{"formula": "InSbSe2Te", "sg": "R3m", "case": "under biaxial strain of -2% in the (0001) plane", "xc": "MACE-MPA-0+D3(BJ) (machine-learned potential)", "wavenumber of the lowest-lying optical phonon at the Brillouin zone centre (negative if imaginary) [cm^-1]": 45.11}
{"formula": "3R-MoS2", "sg": "R3m", "case": "+2.25% biaxial strain in the (0001) plane, other dimensions held", "xc": "LDA", "wavenumber of the lowest-lying optical phonon at the Brillouin zone centre (negative if imaginary) [cm^-1]": 286.7}
{"formula": "MgZnSe2", "sg": "P3m1", "case": "-1.6% biaxial strain in the (0001) plane", "xc": "PET-OMAD-S+D3(BJ) (machine-learned potential)", "wavenumber of the lowest-lying optical phonon at the Brillouin zone centre (negative if imaginary) [cm^-1]": 40.95}
{"formula": "TiGa", "sg": "P4/nmm", "case": "keeping the TiAl lattice", "xc": "r²SCAN", "remark": "doubtful", "wavenumber of the lowest-lying optical phonon at the Brillouin zone centre (negative if imaginary) [cm^-1]": -26.92}